First-principles data

PBE gives 2H-SiGe (remark: doubtful: it includes the strain energy of another functional's geometry) an enthalpy of formation of 0.05 eV per atom.